Computed values

1. rhombohedral Ni3S2, -2.4% uniaxial strain along [11-20]: PET-OMAD-S (machine-learned potential) ΔE vs. the undeformed cell 3.633 meV atom⁻¹, stress along the uniaxial loading direction (positive for tension) -3.808 GPa
2. fluorite-type LaH2 in Fm-3m, -0.75% uniaxial strain along [001]: PET-OMAD-S (machine-learned potential) ΔE vs. the undeformed cell -0.213 meV atom⁻¹, stress along the uniaxial loading direction (positive for tension) 0.618 GPa
3. Ruddlesden–Popper Sr3Ti2O7, -2% biaxial strain in the (001) plane: PET-OMAD-S (machine-learned potential) ΔE vs. the undeformed cell 10.04 meV atom⁻¹, ⟨σ∥⟩ (tension positive) -6.608 GPa
4. Mo5Ag2 in Fmmm, -2.25% biaxial strain in the (001) plane: PET-OMat-S (machine-learned potential) ΔE vs. the undeformed cell 19.38 meV atom⁻¹, ⟨σ∥⟩ (tension positive) -8.844 GPa
5. Mg5ZnO6 in Cmmm, -1% biaxial strain in the (001) plane: LDA ΔE vs. the undeformed cell 2.032 meV atom⁻¹, ⟨σ∥⟩ (tension positive) -3.587 GPa
6. Ta5NbC3 in Cm, -2% biaxial strain in the (100) plane: PET-MAD-S 1.6 (machine-learned potential) ΔE vs. the undeformed cell 17.41 meV atom⁻¹, ⟨σ∥⟩ (tension positive) -10.28 GPa
7. PtPb4 in P4/nbm, -2.25% biaxial strain in the (100) plane: EAM (force field) ΔE vs. the undeformed cell 2.402 meV atom⁻¹, ⟨σ∥⟩ (tension positive) -0.553 GPa
8. ordered MgSe0.25Te0.75 in P-4m2, +1.5% biaxial strain in the (100) plane: TPSS ΔE vs. the undeformed cell 2.704 meV atom⁻¹, ⟨σ∥⟩ (tension positive) 0.905 GPa